Compound; Symmetry; System; Functional; Largest lasting moment of a d shell in the paramagnet [μB]; Largest instantaneous moment of a d shell [μB]
Y6FeSb2; P-62m, No. 189; substitutional Si impurity at the Sb site, site fraction 1/6; PBEsol+DMFT; 0.403; 1.910